Computed values

Q: What does DFT-r2SCAN give for CaSn₂O₅ (#55)?
A: The density ρ is 5.62 g/cc, the E_compound − E_competing phases is 36 meV/atom and the atomisation energy per atom is 5.08 eV/atom.

Q: What does r2SCAN+U give for spinel CdFe₂O₄?
A: The density ρ is 5.75 g/cc and the E_compound − E_competing phases is 15 meV/atom.
As measured, it has a density of 5.76 g/cm³ (spinel, X-ray density).

Task: estimate the r2SCAN+rVV10 result for Ca3N2 (Ia-3).
Answer: density ρ 2.68 g/cc, E_compound − E_competing phases -67 meV/atom and atomisation energy per atom 4.25 eV/atom
In the lab, it shows a density of 2.62 g/cm³.

Task: estimate the DFT-r2SCAN result for β2-Na₂ThF₆.
Answer: density ρ 5.56 g/cc, E_compound − E_competing phases -33 meV/atom and atomisation energy per atom 5.31 eV/atom

Q: What does DFT-r2SCAN give for In₃Te₂ (#166)?
A: The density ρ is 6.40 g/cc, the E_compound − E_competing phases is 37 meV/atom, the atomisation energy per atom is 2.69 eV/atom and the density of states at the Fermi level is 0.34 per eV per atom.

Task: estimate the DFT-r2SCAN result for Sr2Pd3Sb4 (I4/mmm).
Answer: density ρ 7.23 g/cc, E_compound − E_competing phases 1 meV/atom, atomisation energy per atom 3.72 eV/atom and density of states at the Fermi level 0.38 per eV per atom

Task: estimate the DFT-r2SCAN result for YCu4Si3 (P4/mmm).
Answer: density ρ 5.96 g/cc, E_compound − E_competing phases 38 meV/atom, atomisation energy per atom 4.59 eV/atom and density of states at the Fermi level 0.29 per eV per atom

Q: What does r2SCAN+rVV10 give for In2GaAs3 (I-4m2)?
A: The density ρ is 5.54 g/cc, the E_compound − E_competing phases is 21 meV/atom and the atomisation energy per atom is 3.28 eV/atom.

Q: What does DFT-r2SCAN give for La₄Cu₃Sb₈ (#121)?
A: The density ρ is 7.18 g/cc, the E_compound − E_competing phases is -3 meV/atom, the atomisation energy per atom is 4.06 eV/atom and the density of states at the Fermi level is 0.35 per eV per atom.

Q: What does DFT-r2SCAN give for ThAuSi (P-6m2)?
A: The density ρ is 11.36 g/cc, the E_compound − E_competing phases is -27 meV/atom, the atomisation energy per atom is 5.53 eV/atom and the density of states at the Fermi level is 0.76 per eV per atom.

Task: estimate the DFT-r2SCAN result for Sr₃TiO₅ (#59).
Answer: density ρ 4.89 g/cc and atomisation energy per atom 5.89 eV/atom

Q: What does r2SCAN+U give for VSi₂O₆ (#15)?
A: The density ρ is 3.30 g/cc and the E_compound − E_competing phases is 64 meV/atom.

Task: estimate the DFT-r2SCAN result for CaTlPb₂ (#131).
Answer: density ρ 9.36 g/cc, E_compound − E_competing phases 1 meV/atom, atomisation energy per atom 2.81 eV/atom and density of states at the Fermi level 0.53 per eV per atom

Q: What does DFT-r2SCAN give for Zr2Co21B6 (Fm-3m)?
A: The density ρ is 8.42 g/cc, the E_compound − E_competing phases is 55 meV/atom, the atomisation energy per atom is 5.30 eV/atom and the density of states at the Fermi level is 0.97 per eV per atom.

Task: estimate the DFT-r2SCAN result for ZrTi₂Ga₄ (#139).
Answer: density ρ 6.68 g/cc, E_compound − E_competing phases -6 meV/atom, atomisation energy per atom 4.36 eV/atom and density of states at the Fermi level 0.62 per eV per atom

Q: What does DFT-r2SCAN give for Zr₅Sb₃S (#193)?
A: The density ρ is 7.50 g/cc, the E_compound − E_competing phases is -6 meV/atom, the atomisation energy per atom is 5.39 eV/atom and the density of states at the Fermi level is 0.50 per eV per atom.